* SiI2CH3_ad → SiICH3_ad + I_ad on the (010) facet of ScSi terminated by both Sc and Si (axis lengths c < a < b): rev-vdW-DF2 (remark: not checked against measurements) surface reaction energy ΔE, each adsorbate in its own cell 0.81 eV
* reaction Zr(N(CH3)2)(Cp)* → Zr(Cp)* + N(CH3)2* on Al-terminated D023-ZrAl3(110): r2SCAN+rVV10//rev-vdW-DF2 (remark: this method puts whole depositions too far uphill) surface reaction energy ΔE, each adsorbate in its own cell -0.36 eV